DFT results

HSE gives the Fᵢ–Sc_Zr center in m-ZrO₂ (remark: Sc_Zr–F_i can rearrange into a lower defect; shallow levels aren't counted) a lowest stable q of -2 e.

HSE gives the Y_Hf–In_Hf center in monoclinic HfO₂ (P2₁/c) (remark: shallow levels aren't counted) a lowest stable q of -2 e.